Simulation summary

triclinic CaGe₂O₅, Ga on the Ge site (site 1 of 3), 1 in every 8 substituted / DFT (PBEsol) / net spin moment of the cell: 1 μB / largest spin moment on one atom: 0.219 μB
Ta₄SnC₂As in P6̄m2 / rev-vdW-DF2 / density of states within about 0.2 eV of the Fermi level: 0.383 states/eV per atom
MgHN in Ama2, (110) slab, 5.3-Å-thick slab / HISS (remark: doubtful: it includes the strain energy of another functional's geometry) / surface energy: 1.05 J/m²
Sb₂OS₂ in Cmc2₁, (110) slab, 11.1-Å-thick slab / HSEsol / calculated smallest direct gap: 2.206 eV